First-principles data

| formula | system | functional | remark | nearest-neighbor N–B distance [angstrom] | nearest-neighbor N–P distance [angstrom] | d(N–P) for the 2nd closest P atom [angstrom] | d(N–B) for the 2nd closest B atom [angstrom] |
|---|---|---|---|---|---|---|---|
| c-BP | N interstitial defect, in the q = -1 charge state | HSE06 | from a small supercell, whose images affect the defect strongly | 1.40 | 1.55 | 2.19 | 2.39 |